revPBE+D3(BJ) gives Ge_Ga (next to 1 Ga and 3 Se) in Ga3InSe2Te2 (No. 156) (1 out of 12) (remark: doubtful: the moment doesn't fit the electron count, so bands are partly filled on this k-mesh) a calculated energy gap between occupied and unoccupied states of 0.000 eV.

DFT (PBE) gives S_Te (13-fold site) in HfSb2SrTe2 (No. 25) (ε_biaxial = -0.75%, strain plane (100) in the ordered-cell basis, doping level 1/8) a calculated energy gap between occupied and unoccupied states of 0.000 eV.

DFT-LDA gives Mg_Zn in cadmium zinc oxide CdZnO2 (No. 160) (25% Mg-doped) a calculated energy gap between occupied and unoccupied states of 0.095 eV.

PBE+D4 gives P_Te (site 5 of 6) in a sheet of InSb3Te6 (16.7% P-doped) a calculated energy gap between occupied and unoccupied states of 0.000 eV.

WC gives As substituting for Ge (site 1 of 2) in Si3Ge2Sn (P3m1) (25% As) a calculated energy gap between occupied and unoccupied states of 0.000 eV.

DFT (PBE) gives Hg_Ga in gallium vanadium carbide GaVC2 (No. 186) (25% Hg-doped) a calculated energy gap between occupied and unoccupied states of 0.000 eV.

PBE+D3(BJ) gives neutral V_P in NiPS3 (No. 12) (simulation box of 30 atoms) a calculated energy gap between occupied and unoccupied states of 0.000 eV.

HSE06 hybrid DFT gives In_Sn in HfS2Se2Sn (No. 156) (1 out of 4) a calculated energy gap between occupied and unoccupied states of 0.000 eV.

DFT-LDA gives AlGa3P2Sb2 (No. 8) a calculated energy gap between occupied and unoccupied states of 0.044 eV.

DFT (PBE) gives Ga_Ge in a sheet of GeTe (25% Ga-doped) a calculated energy gap between occupied and unoccupied states of 0.000 eV.

DFT (PBE) gives Al substituting for Zn (site 2 of 3) in MgCd2Zn3O6 (P3m1) (1 in 9) a calculated energy gap between occupied and unoccupied states of 0.000 eV.

B3LYP gives neutral V_P (site 2 of 3) in Al3AsB3P5 (No. 25) (simulation box of 24 atoms) a calculated energy gap between occupied and unoccupied states of 0.000 eV, a total magnetic moment per cell of 1 μ_B and a max. atomic spin moment ms of 0.149 μ_B.

DFT (PBE) predicts that Nb_Ta in tantalum arsenide TaAs2 (No. 12) (8.33% Nb-doped) has a calculated energy gap between occupied and unoccupied states of 0.000 eV.

PBE+D3(BJ) gives neutral V_S (site 2 of 3) in HfSSe (No. 156) (simulation box of 36 atoms) (remark: doubtful: the moment doesn't fit the electron count, so bands are partly filled on this k-mesh) a calculated energy gap between occupied and unoccupied states of 0.000 eV.

DFT-LDA predicts that Hf substituting for Zr in ZrSiS (P4/nmm) (under -2.4% of biaxial strain in the (001) plane, 1 in 8) has a calculated energy gap between occupied and unoccupied states of 0.000 eV.

LAK gives Sn_As (site 2 of 5) in As5Ga2In4P (No. 156) (1 out of 15) (remark: doubtful: the moment doesn't fit the electron count, so bands are partly filled on this k-mesh) a calculated energy gap between occupied and unoccupied states of 0.000 eV.

DFT (PBE) gives As_Se (site 2 of 3) in a sheet of S2Se3Sn3Te (1 out of 9) a calculated energy gap between occupied and unoccupied states of 0.000 eV.

DFT (PBEsol) predicts that C substituting for N (next to 1 In, 4 Sc and 1 Y) in Y2Sc2InN5 (I4/mmm) (4% C) (remark: doubtful: the moment doesn't fit the electron count, so bands are partly filled on this k-mesh) has a calculated energy gap between occupied and unoccupied states of 0.000 eV.

r²SCAN+rVV10 predicts that Fe_In in scandium indium nitride ScInN2 (No. 166) (1 out of 8) has a calculated energy gap between occupied and unoccupied states of 0.701 eV.

PBE0 gives neutral S_Mo in MoS2Se2W (No. 187) (simulation box of 24 atoms) (remark: doubtful: the step to a band edge, which was taken from another method's bands, may not hold here) a calculated energy gap between occupied and unoccupied states of 0.000 eV.

PBEsol+D3(BJ) predicts that neutral V_Te (site 3 of 6) in Bi5SbTe6 (No. 156) (simulation box of 36 atoms) has a calculated energy gap between occupied and unoccupied states of 0.000 eV.

PBE0 gives Nb substituting for Ti (site 1 of 2) in TiSiC2 (P3m1) (1 in 8) a calculated energy gap between occupied and unoccupied states of 0.000 eV, a total magnetic moment per cell of 1 μ_B and a max. atomic spin moment ms of 0.117 μ_B.

HSEsol predicts that Cd_In in wurtzite InN (1 out of 18) has a calculated energy gap between occupied and unoccupied states of 0.144 eV and a max. atomic spin moment ms of 0.226 μ_B.

rev-vdW-DF2 predicts that neutral Sb_i in indium gallium aluminum antimonide InGaAlSb3 (No. 156) (simulation box of 24 atoms) has a calculated energy gap between occupied and unoccupied states of 0.000 eV.

r²SCAN0 predicts that neutral V_N (next to 1 Al and 4 Sc) in scandium aluminum nitride ScAl2N3 (No. 164) (simulation box of 36 atoms) has a calculated energy gap between occupied and unoccupied states of 0.000 eV.

DFT (PBEsol) gives neutral V_Si in cubic Si2Sr (simulation box of 24 atoms) a calculated energy gap between occupied and unoccupied states of 0.000 eV.

DFT (PBE) gives Mo_Ta (site 2 of 2) in nickel titanium tantalum oxide NiTiTa2O8 (No. 44) (1 out of 6) (remark: doubtful) a calculated energy gap between occupied and unoccupied states of 0.129 eV.

RPBE gives Ti_Ga (site 4 of 5) in AsGa5InP5 (No. 156) (20% Ti-doped) a calculated energy gap between occupied and unoccupied states of 0.000 eV.

vdW-DF-C09 gives ilmenite-type MnO3Sn (No. 148) a calculated energy gap between occupied and unoccupied states of 0.040 eV.

r²SCAN+rVV10 gives neutral V_Ge (site 1 of 3) in Ge3Si11 (No. 8) (simulation box of 56 atoms) a calculated energy gap between occupied and unoccupied states of 0.000 eV.

HSE06 hybrid DFT predicts that Si substituting for As in In2AlP2As (P3m1) (1 in 4) has a calculated energy gap between occupied and unoccupied states of 0.000 eV.

HSE06 hybrid DFT gives neutral V_Sn (site 1 of 3) in hafnium tin oxide HfSn3O8 (No. 47) (simulation box of 24 atoms) a calculated energy gap between occupied and unoccupied states of 0.786 eV, a total magnetic moment per cell of 4 μ_B and a max. atomic spin moment ms of 0.592 μ_B.